Simulation summary

According to MACE-MPA-0 (machine-learned potential), Al3Cu3Ni3Nb2Ti [Imm2] has a V/N of 13.6 Å^3/atom.
At the EAM (force field) level, the (001) surface plane of AlCo6Fe5 [Immm] (t_film = 11.9 Å) shows an E_surf of 1.83 J m-2.
According to HISS, a Cu substitutional on Al in Al3Fe2Si [Fd-3m] (1 in every 12 substituted) has an electronic DOS in a window of about ±0.4 eV centered on the Fermi energy of 0.254 states/eV per atom.
According to DFT (LDA), Pd6MgIn [Cmmm] has a V/N of 14.9 Å^3/atom.